Simulation summary

When H interstitial defect in a low-density amorphous InGaZnO4 network (5.24 g cm⁻³) (site with 2 Zn neighbours, averaged over 5 sites) is calculated with HSE06 hybrid DFT (remark: a learned potential made the glass; not checked against measurements; in r2SCAN it would probably ionise first at some sites), the lowest single-hop barrier (charge -1, H moves among the metals) is 0.70 eV.